First-principles data

[r²SCAN+rVV10] orthorhombic Ag₂SO₄(011) covered by cubic SrZrO₃(110): W_sep = 1.30 J m-2, closest atomic contact across the interface = 2.27 angstrom, interfacial dipole energy = 0.51 eV